1. ordered InP0.5As0.5 in #115, -1.2% (001) biaxial strain: GFN1-xTB (tight binding) V/N 27 Å³ per atom
2. La4FeCuO8 in Cmmm: DFT-PBEsol V/N 14 Å³ per atom